DFT results

Crystal; Symmetry; Case; Theory; Remark; γ_surf [J/m²]
CsH2N; P21/m; (010) surface, 10.4 Å film; HSE12s; doubtful: it includes the strain energy of another functional's geometry; 0.13